Calculated properties

When K2Ba2W3O12 (No. 1) is calculated with r²SCAN, the shear modulus μ is 13.7 GPa and the Young's modulus of elasticity is 35 GPa.
When Ce2Co2In (No. 127) is calculated with r²SCAN, the shear modulus μ is 33.2 GPa and the Young's modulus of elasticity is 86 GPa.
When Ru3Pd (No. 194) is calculated with r²SCAN, the shear modulus μ is 143 GPa and the Young's modulus of elasticity is 368 GPa.
When TaW3Si8 (No. 123) is calculated with r²SCAN, the shear modulus μ is 181.2 GPa and the Young's modulus of elasticity is 428 GPa.